Simulation summary

## bare TiN(100) versus amorphous SiO₂ with 4.1 OH per nm², initial uptake of bis(cyclopentadienyl)ruthenium after the inhibitor butanal (100 Pa; a layer with a one-molecule gap in each cell wherever it stays), 10 Pa precursor partial pressure
transition-state theory on rev-vdW-DF2//r2SCAN+rVV10 (no better than guessing on published processes) results
remark: this method missed its lab check on sticking probabilities; first steps on ideal surfaces, not a film's selectivity; one patch of a glass that a learned potential made; the limits are for a further step that takes 1 s or no time; the slab has a lower form; this approach missed its lab check on selectivity; uptake on TiN(100) is rough
lower bound on log10 of the TiN(100):SiO₂ uptake-rate ratio at 150 °C: -23.3
lower bound on log10 of the TiN(100):SiO₂ uptake-rate ratio at 250 °C: -19.7
lower bound on log10 of the TiN(100):SiO₂ uptake-rate ratio at 350 °C: -18.4
upper limit of the common logarithm of the ratio of the uptake rate on the (100) surface of TiN to that on SiO₂ at 150 °C: -19.6
upper limit of the common logarithm of the ratio of the uptake rate on the (100) surface of TiN to that on SiO₂ at 250 °C: -16.5
upper limit of the common logarithm of the ratio of the uptake rate on the (100) surface of TiN to that on SiO₂ at 350 °C: -14.5